First-principles data

Q: What does DFT (PBEsol) give for a neutral Mg vacancy (site 1 of 2) in Mg2ScVO6 [R3] (40-atom cell)?
A: The net spin magnetic moment per cell is 2.001 μB and the largest atomic spin magnetic moment is 0.464 μB.

Task: estimate the DFT (r2SCAN) result for a (100)-cut slab of BiIn3Ba (roughly 7 angstroms thick) (remark: doubtful).
Answer: DOS near E_F (about ±0.2 eV) 0.444 states/eV per atom

Task: estimate the DFT (PBEsol) result for SnCdNaKS4(100) surface [#82] (7.0-Å-thick slab).
Answer: E_surf 0.28 J/m^2

Task: estimate the DFT (r2SCAN) result for Al6CoGe2 [#189].
Answer: DOS near E_F (about ±0.2 eV) 0.191 states/eV per atom

Q: What does DFT (PBEsol) give for Hf2FeCu [P4/mmm]?
A: The formation enthalpy is -0.22 eV per atom.

Q: What does MACE-MPA-0 (machine-learned potential) give for MnYGe(101) surface [#129] (10.3-Å-thick slab)?
A: The E_surf is 1.28 J/m^2.

Q: What does hybrid DFT (HSE06) give for a Bi-for-Y substitution (BiY) (3-fold site) in InY3N2 [#194] (substitution level 1/18)?
A: The DOS near E_F (about ±0.4 eV) is 0.245 states/eV per atom.

Task: estimate the DFT (PBEsol) result for Ga2In3As2PSb2 [#5] (remark: doubtful: it relaxed to a cell whose proportions differ from the given one's by over 8%).
Answer: average volume per atom 27.8 Å^3/atom

Task: estimate the DFT (r2SCAN) result for Cs substituting for Ba in BaCrS2 [P4/nmm] (1 in 8) (remark: doubtful: the moment doesn't fit the electron count, so bands are partly filled on this k-mesh).
Answer: net spin magnetic moment per cell 0.549 μB and largest atomic spin magnetic moment 3.376 μB

Task: estimate the HSE03 result for a Cd-for-In substitution (CdIn) in InZn4Ba2Ge3 [#115] (substitution level 1/4).
Answer: DOS near E_F (about ±0.4 eV) 0.258 states/eV per atom

Q: What does HSEsol give for a neutral Pd vacancy (site 3 of 3) in Pd5Au2Ag [Pbam] (32-atom cell)?
A: The DOS near E_F (about ±0.4 eV) is 0.623 states/eV per atom.

Task: estimate the DFT (r2SCAN) result for PdY5Te4 [#87].
Answer: lattice constant a 9.660 Å, unit-cell parameter c 6.157 Å, theoretical density 6.135 g/cm3, average nearest-neighbour interatomic distance 2.928 Å and shortest nearest-neighbor distance 2.765 Å

Q: What does PBEsol+U give for Ca4FeO5 [I4/m]?
A: The largest atomic spin magnetic moment is 3.765 μB.

Task: estimate the DFT (r2SCAN) result for a neutral Ca vacancy defect (VCa) in Al2CaSi2 [#194] (30-site supercell).
Answer: average outward displacement of the defect's nearest neighbors -0.036 Å and maximum host-atom displacement Δr_max 0.057 Å

Task: estimate the DFT (PBEsol) result for P substituting for Te in Ag2Te2Se [P-1] (1 in 14).
Answer: lattice constant a 4.130 Å, b lattice parameter 4.131 Å, unit-cell parameter c 8.776 Å, average distance from the impurity site to the 4 nearest atoms 2.486 Å and lattice volume change on a per-atom basis -1.176 %

Q: What does WC give for a neutral Lu vacancy defect (VLu) in LuAP (LuAlO3) [#74] (40-site supercell)?
A: The net spin magnetic moment per cell is 3 μB and the largest atomic spin magnetic moment is 0.627 μB.

Task: estimate the hybrid DFT (HSE06) result for Ga substituting for Sn in Rb2SnAs2 [Ibam] (10% Ga).
Answer: net spin magnetic moment per cell 1 μB and largest atomic spin magnetic moment 0.225 μB

Q: What does DFT (PBEsol) give for Ga3AlCu8Y2 [#115]?
A: The formation enthalpy is -0.31 eV per atom.

Q: What does DFT (PBEsol) give for Al4GaP4As [#8]?
A: The bulk modulus B is 83 GPa.

Task: estimate the DFT (PBEsol) result for HgFr2F2Cl2(001) surface [#139] (8.0-Å-thick slab).
Answer: E_surf 0.04 J/m^2

Q: What does DFT (r2SCAN) give for Pt3SrSi2(10-10) surface [#194] (10.9-Å-thick slab)?
A: The E_surf is 1.53 J/m^2.

Task: estimate the HSE06+D3(BJ) result for a two-dimensional structure of WTaO4 [#8] (2L).
Answer: workfunction 7.52 eV

Task: estimate the DFT (r2SCAN) result for a C-for-N substitution (CN) (site 2 of 5) in aluminum nitride (AlN) [#160] (substitution level 1/35).
Answer: net spin magnetic moment per cell 1 μB and largest atomic spin magnetic moment 0.423 μB

Q: What does hybrid DFT (HSE06) give for the (010) surface of BaNiF4 [Cmc21] (21.6 Å film)?
A: The largest atomic spin magnetic moment is 1.800 μB.

Task: estimate the optB88-vdW result for Ti4C2O(001) surface [#12] (13.9-Å-thick slab).
Answer: workfunction 4.23 eV

Task: estimate the DFT (r2SCAN) result for Os2FeZrB2 [#65] (remark: doubtful: it includes the strain energy of another functional's geometry).
Answer: alloy formation enthalpy from the P6/mmm parent compounds ZrFe3B2 and ZrOs3B2 -67.81 meV atom⁻¹

Q: What does DFT (r2SCAN) give for Ru2Y3Ge4(010) surface [#12] (6.4-Å-thick slab)?
A: The E_surf is 1.56 J/m^2.

Q: What does PBE0 give for an In-for-Cu substitution (InCu) in CuPN2 [#122] (25% In-doped)?
A: The calculated E_LUMO − E_HOMO is 1.651 eV.

Q: What does r2SCAN+SOC give for PtYSi [#62]?
A: The DOS near E_F (about ±0.4 eV) is 0.372 states/eV per atom.

Q: What does r2SCAN+SOC give for Sn2Al3RuY3(10-10) surface [#189] (12.4-Å-thick slab)?
A: The DOS near E_F (about ±0.2 eV) is 0.424 states/eV per atom.

Q: What does DFT (PBEsol) give for the (010) surface of Cu2CdIn2Se5 [Cm] (6.2 Å film)?
A: The ionization potential (IP) is 4.63 eV.

Task: estimate the DFT (PBEsol) result for FeRu2Ti3 [#123].
Answer: stiffness matrix element C44 80.25 GPa and ν_VRH 0.296